Computed values

With r2SCAN+rVV10, we obtain for a shorted ferroelectric capacitor with P4mm KNbO₃(001) meeting the terminal Ni plane of NiAl(001) at both interfaces (16 cation planes thick, ending in NbO2 below and KO above, CsCl-type NiAl strained to fit the film, abrupt single-domain model, polarized toward the top interface, at the interface that the polarization points away from) (remark: not checked against measurements) a density of atomic contacts across the interface between film-side Nb and electrode-side Al of 6.3 per nm², a minimum Nb(film)–Al(electrode) interatomic distance d_min of 3.37 Å and an average Nb(film)–Al(electrode) bond length of 3.37 Å.